{"compound": "1T-TiSe2", "space_group": "P-3m1", "system": "sheet, 2 layers", "method": "LDA", "cleavage energy [J/m2]": 0.31}
{"compound": "Ga", "space_group": "Cmce", "method": "PBEsol", "density of states within about 0.2 eV of the Fermi level [states/eV per atom]": 0.228, "mean Fermi velocity [10⁵ m/s]": 7.418}